First-principles data

| formula | space group | system | theory | remark | near-Fermi-level density of states (DOS, window half-width ≈ 0.2 eV) [states/eV per atom] |
|---|---|---|---|---|---|
| Fe3CoMn3 | Cm | +0.5% biaxial strain in the (100) plane | DFT-PBE | doubtful | 1.537 |